Computed values

* La₄SeSO₁₂ [C2, no. 5]: AM05 (remark: doubtful: it includes the strain energy of another functional's geometry) enthalpy of mixing ΔH_mix from the C2/c end members La₂SO₆ and La₂SeO₆ 2.797 meV atom⁻¹